titanium dioxide (110) (P42/mnm) on a molybdenum diselenide (0001) substrate was studied in r2SCAN+rVV10, where its work of separation equals 0.315 J/m2, its minimum interfacial distance equals 3.10 angstrom and its interface dipole barrier equals 0.264 eV.